the monoclinic lanthanum(III) selenide(110) surface (#11) (t_film = 11.3 Å) was studied in OFR2, where its ionization energy equals 5.51 eV.

Within HISS, the (10-11) surface of CaO (P63/mmc) (8.3 Å film) is found to have an ionization energy of 6.56 eV.

Within DFT-LDA, a nanosheet of monoclinic PtSn₂VS₈ (#8) (2 layers thick) (remark: doubtful) is found to have an ionization energy of 5.99 eV.

the orthorhombic iron dititanate(001) surface (#63) (t_film = 10.0 Å) was studied in HLE16, where its ionization energy equals 5.88 eV.

Within r2SCAN meta-GGA, the (110) surface of LaLu2AlO6 (Pmn21) (9.3 Å film) is found to have an ionization energy of 4.31 eV.

the tetragonal BiCuBa(110) surface (#109) (t_film = 8.3 Å) was studied in r2SCAN+SOC, where its ionization energy equals 3.32 eV.

Within r2SCAN meta-GGA, the monoclinic sodium hexafluoroscandate(001) surface (t_film = 8.1 Å) is found to have an ionization energy of 7.99 eV.

The (010) surface of CuFe2S3 (Pnma) (9.6 Å film) was studied in HISS, where its ionization energy equals 6.78 eV.

Within r2SCAN meta-GGA, the trigonal In₆N₃PAs₂(101̄0) surface (#157) (t_film = 11.5 Å) is found to have an ionization energy of 4.84 eV.

the monoclinic Mg₆S₅Se(010) surface (#12) (t_film = 11.1 Å) was studied in r2SCAN meta-GGA, where its ionization energy equals 5.27 eV.

The (010) surface of CsAsH2 (Cm) (5.9 Å film) was studied in HSE06 hybrid DFT, where its ionization energy equals 3.84 eV.

Within DFT (PBEsol), the monoclinic Zn₄SSe₃(010) surface (#8) (t_film = 9.8 Å) is found to have an ionization energy of 5.74 eV.

the orthorhombic HfGeSi₂O₈(100) surface (#35) (t_film = 9.2 Å) was studied in HISS, where its ionization energy equals 8.83 eV.

Within vdW-DF2, the orthorhombic PdKH(100) surface (#63) (t_film = 5.4 Å) is found to have an ionization energy of 3.26 eV.

Within HISS+SOC, the rhombohedral Al₂Ga₃P₃Sb₂(112̄0) surface (#160) (t_film = 6.1 Å) (remark: doubtful: this k-mesh is coarse for a metal) is found to have an ionization energy of 5.69 eV.

The (001) surface of SrAl2TiO6 (C2/c) (8.3 Å film) was studied in DFT (PBEsol), where its ionization energy equals 5.94 eV.

Within DFT (PBEsol), the monoclinic GaSc₃Y₂N₆(100) surface (#12) (t_film = 13.7 Å) is found to have an ionization energy of 3.03 eV.

the monoclinic In₅Cl₃I₂(010) surface (#12) (t_film = 9.5 Å) was studied in EV93, where its ionization energy equals 4.75 eV.

the rhombohedral NiPtF₂(112̄0) surface (#166) (t_film = 7.0 Å) was studied in HSE06 hybrid DFT, where its ionization energy equals 4.65 eV.

Within DFT (PBEsol), the monoclinic AlGaNSb(010) surface (#9) (t_film = 11.2 Å) is found to have an ionization energy of 4.55 eV.

Within DFT (PBEsol), the orthorhombic PdK₂S₂(100) surface (#55) (t_film = 10.2 Å) is found to have an ionization energy of 3.65 eV.

A nanosheet of monoclinic SnPdSe₄ (#10) (3 layers thick) was studied in DFT-LDA, where its ionization energy equals 5.55 eV.

Within DFT (PBEsol), the monoclinic PtSrBaO₃(100) surface (#12) (t_film = 19.4 Å) is found to have an ionization energy of 2.14 eV.

the orthorhombic Bi₂SSe₂(010) surface (#62) (t_film = 8.1 Å) was studied in r2SCAN meta-GGA, where its ionization energy equals 5.83 eV.

Within PBEsol+D3, the tetragonal BiMgBaF(100) surface (#129) (t_film = 11.6 Å) is found to have an ionization energy of 2.96 eV.

A neutral vacancy on the Ge sublattice (V_Ge) in a sheet of SrGe₂As₂ (35-atom host supercell) was studied in r2SCAN meta-GGA (remark: doubtful), where its ionization energy equals 5.08 eV.

the rhombohedral ZnCdMg₂Te₄(112̄0) surface (#160) (t_film = 4.5 Å) was studied in r2SCAN meta-GGA, where its ionization energy equals 5.92 eV.

the rhombohedral HgMnRb₂Cl₆(112̄0) surface (#148) (t_film = 10.9 Å) was studied in DFT (PBEsol) (remark: not the ground state), where its ionization energy equals 5.71 eV.

A sheet of Sn2GeS3 was studied in r2SCAN meta-GGA, where its ionization energy equals 5.09 eV.

The (110) surface of BaHfSe3 (Cmcm) (10.0 Å film) was studied in HLE16, where its ionization energy equals 6.29 eV.

Within r2SCAN meta-GGA, the (11-20) surface of Rb4BeP2 (R-3m) (11.5 Å film) is found to have an ionization energy of 2.38 eV.

the monoclinic K₂HOBr(100) surface (#11) (t_film = 19.0 Å) was studied in DFT (PBEsol), where its ionization energy equals 4.47 eV.